Calculated properties

When BaCuScS3 (Cmcm) is calculated with DFT-r2SCAN, the ΔEf is -1.90 eV/atom.

When ZrIr3B2 (P6/mmm) is calculated with DFT-r2SCAN, the ΔEf is -0.65 eV/atom.

We ran DFT-r2SCAN on Mg3Rh (P63/mmc) and found that its ΔEf is -0.29 eV/atom.

We ran r2SCAN+rVV10 on Ti6RuCu3 (P4mm) and found that its ΔEf is -0.24 eV/atom.

We ran DFT-HSE06 on KLiF2 (I-42d) and found that its ΔEf is -2.88 eV/atom.

When FeCrBr4 (P2/c) is calculated with r2SCAN+U+rVV10, the ΔEf is -0.89 eV/atom.

When TlAlI4 (P21) is calculated with DFT-PBE, the ΔEf is -0.73 eV/atom.

When AgInTe2 (Fd-3m) is calculated with DFT-r2SCAN, the ΔEf is -0.26 eV/atom. In the lab, AgInTe2 (I-42d) shows a formation enthalpy of -123 kJ/mol.

When Li7Pt (P-6m2) is calculated with DFT-r2SCAN, the ΔEf is -0.18 eV/atom.

We ran DFT-PBE on CeFeSi2 (Cmcm) and found that its ΔEf is -0.69 eV/atom.

When U2ReH6 (Fm-3m) is calculated with DFT-PBE, the ΔEf is -0.11 eV/atom.

We ran r2SCAN+rVV10 on Rb3LiBe4As4 (P-3m1) and found that its ΔEf is -0.51 eV/atom.

We ran DFT-HSE06 on NaInS2 (R-3m) and found that its ΔEf is -1.00 eV/atom.

When CaNiC2 (Cc) is calculated with DFT-PBE, the ΔEf is -0.18 eV/atom.

We ran DFT-r2SCAN on TiMnPt (P21/m) and found that its ΔEf is -0.63 eV/atom.

We ran DFT-r2SCAN on Ni6IrCu (I41/amd) and found that its ΔEf is 0.02 eV/atom.